Calculated properties

compound & symmetry & functional & result \\
\hline
SnSc6Si2Te3 & C2/m & HSE06 hybrid DFT & average DOS within approximately ±0.4 eV of the Fermi level 0.149 states/eV per atom; highest phonon frequency at q = 0 for the cell used in the calculation 313.2 cm⁻¹; alloy formation enthalpy from the R-3m parent compounds Sc2SiTe and Sc2SnTe 6.897 meV/atom \\
MoWNbS6 & Cm & r2SCAN+D3(BJ) & mass density 5.715 g/cc; mean nearest-neighbor separation 2.407 Å; cell parameter a 12.21 Å; b-axis lattice constant 3.236 Å; c-axis length 9.600 Å; conventional-cell β 120.0 ° \\